Calculated properties

NbWCSi (Pmm2, No. 25) by PBE -> heat of formation -0.06 eV atom⁻¹
BaPbSn2O6 (P4/mmm) by HSE06@PBE -> calculated band gap 2.36 eV